Computed values

hydroxylated m-HfO₂(-111) surface with terminal OH, bridging OH and H₂O coverages of 2.3, 2.3 and 2.3 nm⁻², O atom (in C5HF6O2; bonded to C, and to Hf of the surface) of reacted hexafluoroacetylacetone (enol) (split into C5HF6O2 (on Hf) and H (on O)), coverage 0.76 per nm² by r2SCAN on r2SCAN+rVV10 geometries (remark: other products may be lower) -> Bader charge on O in the ground state -1.24 e, q_Bader(O) with the core hole (hole charge included) -0.74 e, adsorbate's uptake of Bader electrons in response to core ionisation (overstates the charge transfer) 0.13
hexagonal lanthana, (Al_La + Y_La) complex, charge 0, atom: O with 1 Al at 1.79 Å, 2 La at 2.49 to 2.51 Å and 1 Y at 2.60 Å, 1.8 Å from the defect by r2SCAN meta-GGA -> ground-state Bader charge of O -1.53 e, Bader charge difference Δq of O (defective minus pristine crystal) -0.17 e
hydroxylated monoclinic ZrO2(-111), with 2.3 terminal OH, 2.3 bridging OH and 2.3 H2O per nm², surface O atom (bonded to H and Zr, and to Zn of the adsorbate; level with the adsorbate-free surface's top heavy atom) beside the adsorbed product of the step O-H* + ZnEt2 → O-ZnEt* + C2H6, coverage 0.75 per nm² by r2SCAN on r2SCAN+rVV10 geometries (remark: the product may have lower forms) -> Bader charge on O in the ground state -1.30 e, q_Bader(O) with the core hole (hole charge included) -0.81 e